DFT results

HSE06 predicts that a neutral Sn vacancy (7-fold site) in Pt3Sn4 (R-3m) (28-atom cell) has a density of states within about 0.4 eV of the Fermi level of 0.289 states/eV per atom. LDA gives a (010)-oriented surface of orthorhombic Mn2B (Fddd) (5.3 Å film) (remark: doubtful: it includes the strain energy of another functional's geometry) a surface energy of 4.73 J/m2. r2SCAN gives tetragonal Cu3Pt4W (I4/mmm) a density of states within about 0.2 eV of the Fermi level of 0.451 states/eV per atom. r2SCAN predicts that monoclinic CaSrSiO4 (P21/m) has a lattice constant a of 5.452 Å, a lattice constant b of 5.614 Å and a lattice constant c of 6.727 Å. r2SCAN+D3(BJ) predicts that a (100)-oriented surface of tetragonal CuSr2Ge2O7 (P-421m) (12.4 Å film) has an ionization energy of 4.72 eV. r2SCAN+SOC predicts that tetragonal TiLaSb2 (P4/nmm) has a volume of 26.7 Å³/atom. PET-MAD-S 1.6 (machine-learned potential) gives a neutral zinc-on-germanium antisite defect (5-fold site) in tetragonal Ga4ZnSr2Ge3 (P-4m2) (30-atom cell, from the pure elements) a defect formation energy of -0.40 eV. r2SCAN+SOC predicts that Pb substituting for Sn in Sr2Pt4Ga3Sn (P-4m2) (1 in 4) has a density of states within about 0.4 eV of the Fermi level of 0.469 states/eV per atom. PBEsol gives Zn substituting for Mg (site 1 of 5) in Mg12In3Bi (P4/mmm) (1 in 24) (remark: doubtful) a density of states within about 0.4 eV of the Fermi level of 0.380 states/eV per atom. SevenNet-l3i5 (machine-learned potential) predicts that the (110) surface of Ir3CoSi2 (Pmc21) (10.4 Å film) has a surface energy of 2.26 J/m2. TM predicts that a (11-20)-oriented surface of hexagonal GaPtTi (P63/mmc) (4.4 Å film) has a density of states within about 0.2 eV of the Fermi level of 0.943 states/eV per atom. PET-MAD-S 1.6 (machine-learned potential) predicts that Se substituting for S in Y2TeS (P63/mmc) (1 in 8) has a substitution energy of 0.56 eV. MACE-MPA-0 (machine-learned potential) predicts that tetragonal Ni2PdCo2 (I4/mmm) (remark: without LO-TO splitting) has a top optical phonon of 240 cm-1. rVV10 gives a sheet of monoclinic ordered Hf0.5Ti0.5S2 (C2/m) (3 layers) a cleavage energy of 0.42 J/m2. PBEsol gives cubic IrRuMnNb (F-43m) a lattice constant a of 6.163 Å, a density of 12.52 g/cm³, a mean distance to the nearest neighbour of 2.669 Å and a shortest distance between two atoms of 2.669 Å. PBEsol gives a (010)-oriented surface of orthorhombic Al5GaNi6 (Cmmm) (12.2 Å film) a density of states within about 0.2 eV of the Fermi level of 0.457 states/eV per atom. r2SCAN predicts that a (10-11)-oriented surface of trigonal Ni2H (P-3m1) (9.6 Å film) has a distance between the film's outermost nuclei of 8.595 Å and a shortest distance between two atoms of 1.732 Å. vdW-DF3-opt2 gives a (100)-oriented surface of tetragonal PtIr (P4/nmm) (6.8 Å film) a density of states within about 0.2 eV of the Fermi level of 1.518 states/eV per atom. PBEsol predicts that orthorhombic Ga5Co6Hf (Cmmm) has a lowest optical phonon at the zone centre (negative if imaginary) of 113.8 cm⁻¹. r2SCAN predicts that hafnium-site zirconium in tetragonal Ir2Hf2Ca (I4/mmm) (1 in 10) has a density of states within about 0.4 eV of the Fermi level of 0.585 states/eV per atom. rVV10 gives a neutral Bi interstitial in Bi2SbSe3 (P-3m1) (36-atom cell) a calculated gap between filled and empty levels of 0.000 eV. PET-OMAD-S (machine-learned potential) predicts that a (100)-oriented surface of orthorhombic Ga2STe2 (Imm2) (12.3 Å film) has a surface energy of 0.35 J/m2. HSE06 gives tetragonal ULaAs2 (P4/mmm) a net moment of 0.71 μB/atom. EAM (force field) gives tetragonal AlNi7 (I4/mmm) a lowest optical phonon at the zone centre (negative if imaginary) of 159.5 cm⁻¹.